DFT results

We ran r²SCAN+rVV10 on a top Zn atom (originally bonded to 3 O) carrying 1 HCOO (the surface has 1 H on its O atoms) on adsorbate-free wurtzite ZnO(10-10) (simulation cell with a 1.34 nm² cross-section parallel to the surface) and found that its Bader charge of the Zn atom is 1.33 e, its total Bader charge of the ligands is -0.70 e, its Δz(Zn), outward positive is 0.34 angstrom, its shortest bond distance from the Zn atom to the surface is 1.92 angstrom and its Nb(Zn–surface), remaining is 3.